LDA predicts that perovskite SrTiO3 with 5 Ti replaced by Hf in a supercell of 8 formula units (one quasi-random cell, stress-free, space group P1, pseudocubic axes a ≤ b ≤ c) (remark: not checked against measurements; the cell is polar, so this may be a frozen ferroelectric's response; omits the quantum motion that keeps real SrTiO3 non-polar; includes local shifts around the defects) has an ionic polarization calculated from formal charges of 6.8 μC/cm². LDA predicts that rutile TiO2 with 1 In for Ti and 1 Ta for Ti in 8 formula units (lowest arrangement found, stress-free, space group Cm, the ideal rutile cell's axes a ≤ b) (remark: not checked against measurements; functionals give different space groups; the cell is polar, so this may be a frozen ferroelectric's response; undoped rutile TiO2 comes out much too soft; includes local shifts around the defects) has an ionic polarization calculated from formal charges of 4.0 μC/cm². r²SCAN+rVV10 predicts that perovskite SrTiO3 with 7 Sr replaced by Ca in a supercell of 8 formula units (one quasi-random cell, stress-free, space group Pm, pseudocubic axes a ≤ b ≤ c) (remark: not checked against measurements; functionals disagree on how polar it is; the cell is polar, so this may be a frozen ferroelectric's response; omits the quantum motion that keeps real SrTiO3 non-polar; includes local shifts around the defects) has an ionic polarization calculated from formal charges of 5.8 μC/cm². PBEsol gives rutile TiO2 with 1 Ge for Ti in 8 formula units ((110) film clamped to the lattice of RuO2, space group Cm, the ideal rutile cell's axes a ≤ b) (remark: not checked against measurements; for one orientation of the dopants; the cell is polar, so this may be a frozen ferroelectric's response; undoped rutile TiO2 comes out much too soft; includes local shifts around the defects) an ionic polarization calculated from formal charges of 9.4 μC/cm². LDA predicts that perovskite BaTiO3 with 7 Ti replaced by Zr in a supercell of 8 formula units (one quasi-random cell, stress-free, space group R-3, pseudocubic axes a ≤ b ≤ c) (remark: not checked against measurements; functionals disagree on whether it's polar; includes local shifts around the defects) has an ionic polarization calculated from formal charges of 0.0 μC/cm². PBEsol gives perovskite SrTiO3 with 1 Ba for Sr in 4 formula units ((111) film at 0% biaxial strain, space group Pm, pseudocubic axes a ≤ b ≤ c) (remark: not checked against measurements; for one orientation of the dopants; the cell is polar, so this may be a frozen ferroelectric's response; omits the quantum motion that keeps real SrTiO3 non-polar; includes local shifts around the defects) an ionic polarization calculated from formal charges of 16.4 μC/cm². PBEsol gives anatase TiO2 with 1 C for Ti in 8 formula units (stress-free, space group P1, the ideal anatase cell's axes a ≤ b) (remark: not checked against measurements; the cell is polar, so this may be a frozen ferroelectric's response; includes local shifts around the defects) an ionic polarization calculated from formal charges of 31.7 μC/cm². PBEsol predicts that anatase TiO2 with 1 In for Ti and 1 Sb for Ti in 8 formula units (lowest arrangement found, stress-free, space group P1, the ideal anatase cell's axes a ≤ b) (remark: not checked against measurements; the cell is polar, so this may be a frozen ferroelectric's response; includes local shifts around the defects) has an ionic polarization calculated from formal charges of 3.9 μC/cm². PBEsol predicts that a (110)-oriented SrTiO3/BaTiO3 perovskite superlattice (3 and 1 cation planes in turn, stress-free, space group Pm, pseudocubic axes a ≤ b) (remark: not checked against measurements; functionals disagree on how polar it is; the cell is polar, so this may be a frozen ferroelectric's response; its symmetry isn't settled; omits the quantum motion that keeps real SrTiO3 non-polar) has an ionic polarization calculated from formal charges of 16.6 μC/cm². r²SCAN+rVV10 gives the perovskite modification of BaTiO3 ((001) film at +3% biaxial strain, space group Amm2, pseudocubic axes a ≤ b) (remark: not checked against measurements; the cell is polar, so this may be a frozen ferroelectric's response) an ionic polarization calculated from formal charges of 32.3 μC/cm². LDA predicts that perovskite BaTiO3 with 5 Ba replaced by Ca in a supercell of 8 formula units (one quasi-random cell, stress-free, space group Pmm2, pseudocubic axes a ≤ b ≤ c) (remark: not checked against measurements; the perovskite cell's tilts and polarity may come from its cation order; the cell is polar, so this may be a frozen ferroelectric's response; includes local shifts around the defects) has an ionic polarization calculated from formal charges of 30.7 μC/cm². LDA predicts that perovskite SrTiO3 with 5 Ti replaced by Zr in a supercell of 8 formula units (one quasi-random cell, stress-free, space group P1, pseudocubic axes a ≤ b ≤ c) (remark: not checked against measurements; the cell is polar, so this may be a frozen ferroelectric's response; omits the quantum motion that keeps real SrTiO3 non-polar; includes local shifts around the defects) has an ionic polarization calculated from formal charges of 7.5 μC/cm². PBEsol predicts that oxygen-deficient Al-doped rutile TiO2 (2 Ti-site Al and 1 O vacancy in 16 f.u.) (lowest arrangement found, (101) film clamped to the lattice of SnO2, space group P1, the ideal rutile cell's axes) (remark: not checked against measurements; the rutile cell can't hold a distortion that may lower it; for one orientation of the dopants; the cell is polar, so this may be a frozen ferroelectric's response; undoped rutile TiO2 comes out much too soft; includes local shifts around the defects) has an ionic polarization calculated from formal charges of 16.3 μC/cm². PBEsol predicts that anatase TiO2 with 4 Hf for Ti in 8 formula units (one quasi-random cell, stress-free, space group P21, the ideal anatase cell's axes a ≤ b) (remark: not checked against measurements; the cell is polar, so this may be a frozen ferroelectric's response; includes local shifts around the defects) has an ionic polarization calculated from formal charges of 3.5 μC/cm². r²SCAN+rVV10 gives anatase TiO2 with 1 Zn for Ti and 1 O vacancy in 16 formula units (lowest arrangement found, stress-free, space group Pm, the ideal anatase cell's axes a ≤ b) (remark: not checked against measurements; the cell is polar, so this may be a frozen ferroelectric's response; includes local shifts around the defects) an ionic polarization calculated from formal charges of 2.3 μC/cm². LDA gives the perovskite modification of PbTiO3 ((001) film at -3% biaxial strain, space group P4mm, pseudocubic axes a ≤ b) (remark: not checked against measurements; functionals give different forms of the perovskite cell; the cell is polar, so this may be a frozen ferroelectric's response) an ionic polarization calculated from formal charges of 63.5 μC/cm². PBEsol predicts that oxygen-deficient Al-doped rutile TiO2 (2 Ti-site Al and 1 O vacancy in 16 f.u.) (lowest arrangement found, (101) film clamped to the lattice of RuO2, space group P1, the ideal rutile cell's axes) (remark: not checked against measurements; the rutile cell can't hold a distortion that may lower it; for one orientation of the dopants; the cell is polar, so this may be a frozen ferroelectric's response; undoped rutile TiO2 comes out much too soft; includes local shifts around the defects) has an ionic polarization calculated from formal charges of 8.1 μC/cm². r²SCAN+rVV10 gives tellurium-alloyed rutile TiO2 containing 4 Te in place of Ti per 8 formula units (one quasi-random cell, stress-free, space group P1, the ideal rutile cell's axes a ≤ b) (remark: not checked against measurements; functionals give different forms of the rutile cell; the cell is polar, so this may be a frozen ferroelectric's response; undoped rutile TiO2 comes out much too soft; includes local shifts around the defects) an ionic polarization calculated from formal charges of 30.1 μC/cm². LDA gives rutile TiO2 with 1 B for Ti and 1 interstitial H in 8 formula units (lowest arrangement found, stress-free, space group P1, the ideal rutile cell's axes a ≤ b) (remark: not checked against measurements; the cell is polar, so this may be a frozen ferroelectric's response; undoped rutile TiO2 comes out much too soft; includes local shifts around the defects) an ionic polarization calculated from formal charges of 33.6 μC/cm². LDA predicts that oxygen-deficient Gd-doped rutile TiO2 (2 Ti-site Gd and 1 O vacancy in 12 f.u.) (lowest arrangement found, stress-free, space group P1, the ideal rutile cell's axes a ≤ b) (remark: not checked against measurements; the rutile cell is partly reconstructed; the rutile cell can't hold a distortion that may lower it; the cell is polar, so this may be a frozen ferroelectric's response; undoped rutile TiO2 comes out much too soft; includes local shifts around the defects) has an ionic polarization calculated from formal charges of 15.6 μC/cm². PBEsol gives a (110)-oriented SrTiO3/BaZrO3 perovskite superlattice (1 and 1 cation planes in turn, stress-free, space group Fmm2, pseudocubic axes a ≤ b) (remark: not checked against measurements; the cell is polar, so this may be a frozen ferroelectric's response; omits the quantum motion that keeps real SrTiO3 non-polar) an ionic polarization calculated from formal charges of 23.6 μC/cm². LDA gives CaTiO3 perovskite containing 1 titanium vacancy and 2 oxygen vacancies per 8 formula units (lowest arrangement found, stress-free, space group P1, pseudocubic axes a ≤ b ≤ c) (remark: not checked against measurements; the cell is polar, so this may be a frozen ferroelectric's response; includes local shifts around the defects) an ionic polarization calculated from formal charges of 11.7 μC/cm². LDA predicts that the anatase polymorph of TiO2 with 1 Ga and 1 P incorporated substitutionally at Ti sites for every 16 formula units (lowest arrangement found, stress-free, space group P1, the ideal anatase cell's axes a ≤ b) (remark: not checked against measurements; the cell is polar, so this may be a frozen ferroelectric's response; includes local shifts around the defects) has an ionic polarization calculated from formal charges of 10.0 μC/cm². LDA gives TiO2 (rutile) ((100) film clamped to the lattice of RhO2, space group Pnn2, the ideal rutile cell's axes) (remark: not checked against measurements; the cell is polar, so this may be a frozen ferroelectric's response; undoped rutile TiO2 comes out much too soft) an ionic polarization calculated from formal charges of 27.6 μC/cm².